HSE12s gives a neutral Cu vacancy in CaCu2Zn9 (P6/mmm) (36-atom cell) a near-Fermi-level density of states (DOS, window half-width ≈ 0.4 eV) of 0.242 states/eV per atom. DFT (LDA) predicts that the (110) surface of InSnBi (F-43m) (7.8 Å film) has a work function of 4.24 eV.